{"formula": "FeCoAl", "sg": "P3m1", "case": "neutral Co vacancy (14-fold site), 36-atom cell", "xc": "DFT (r2SCAN)", "mean outward relaxation of the nearest neighbours around the defect [angstrom]": -0.009, "displacement d_max of the most displaced host atom [angstrom]": 0.109}
{"formula": "Sc₂ZrPd₃", "sg": "P4/mmm, no. 123", "case": "neutral vacancy on the Zr sublattice (VZr), periodic cell with 24 atoms", "xc": "DFT (r2SCAN)", "mean outward relaxation of the nearest neighbours around the defect [angstrom]": -0.006, "displacement d_max of the most displaced host atom [angstrom]": 0.137}
{"formula": "BaFeRhAs₂", "sg": "I4̄m2, no. 119", "case": "neutral vacancy on the Fe sublattice (VFe), periodic cell with 25 atoms", "xc": "DFT (r2SCAN)", "mean outward relaxation of the nearest neighbours around the defect [angstrom]": -0.003, "displacement d_max of the most displaced host atom [angstrom]": 0.093}
{"formula": "Cd₅STe₄", "sg": "I4̄m2, no. 119", "case": "neutral vacancy on the Te sublattice (VTe) (site 2 of 2), periodic cell with 30 atoms", "xc": "DFT (r2SCAN)", "mean outward relaxation of the nearest neighbours around the defect [angstrom]": -0.423, "displacement d_max of the most displaced host atom [angstrom]": 0.947}
{"formula": "BaZn3Ga", "sg": "I4mm", "case": "neutral Ga vacancy, 25-atom cell", "xc": "DFT (r2SCAN)", "mean outward relaxation of the nearest neighbours around the defect [angstrom]": 0.510, "displacement d_max of the most displaced host atom [angstrom]": 0.549}
{"formula": "In2Ga2SnO8", "sg": "C2/m", "case": "neutral Sn-on-In antisite, 39-atom cell", "xc": "DFT (r2SCAN)", "mean outward relaxation of the nearest neighbours around the defect [angstrom]": -0.059, "displacement d_max of the most displaced host atom [angstrom]": 0.074}
{"formula": "Ca₂VIr₃", "sg": "P6₃/mmc, no. 194", "case": "neutral vacancy on the vanadium sublattice (v_V), periodic cell with 36 atoms", "xc": "DFT (r2SCAN)", "mean outward relaxation of the nearest neighbours around the defect [angstrom]": 0.051, "displacement d_max of the most displaced host atom [angstrom]": 0.252}
{"formula": "SrLaPt2P2", "sg": "P63/mmc", "case": "neutral La vacancy, 36-atom cell", "xc": "DFT (r2SCAN)", "mean outward relaxation of the nearest neighbours around the defect [angstrom]": -0.019, "displacement d_max of the most displaced host atom [angstrom]": 0.139}
{"formula": "LaAgCuGe₂", "sg": "I4̄m2, no. 119", "case": "neutral Ag on the Cu site (AgCu), periodic cell with 25 atoms", "xc": "DFT (r2SCAN)", "mean outward relaxation of the nearest neighbours around the defect [angstrom]": 0.112, "displacement d_max of the most displaced host atom [angstrom]": 0.113}
{"formula": "LaPdAuSn2", "sg": "P4/nmm", "case": "neutral Au vacancy, 30-atom cell", "xc": "DFT (r2SCAN)", "mean outward relaxation of the nearest neighbours around the defect [angstrom]": -0.114, "displacement d_max of the most displaced host atom [angstrom]": 0.115}
{"formula": "La₄SbTe₇", "sg": "P4̄m2, no. 115", "case": "neutral vacancy on the Te sublattice (VTe) (site 5 of 5), periodic cell with 24 atoms", "xc": "DFT (r2SCAN)", "mean outward relaxation of the nearest neighbours around the defect [angstrom]": 0.051, "displacement d_max of the most displaced host atom [angstrom]": 0.148}
{"formula": "V₂WFe", "sg": "Fm3̄m, no. 225", "case": "neutral W on the Fe site (W_Fe), periodic cell with 32 atoms", "xc": "DFT (r2SCAN)", "mean outward relaxation of the nearest neighbours around the defect [angstrom]": 0.032, "displacement d_max of the most displaced host atom [angstrom]": 0.032}